Simulation summary

Crystal; Case; Functional; Remark; Solute segregation energy, referenced to a substitutional site in bulk Al3Sc (negative values favour segregation) [eV]
P-for-Sc substitution at the Σ11 (113) symmetric [1-10] tilt GB in Al3Sc (L1_2); Sc-site substitution at the loosest site, GB area per solute 1.11 nm²; r2SCAN; "not checked against measurements; the solute relaxes over 1 Å off that site"; -0.92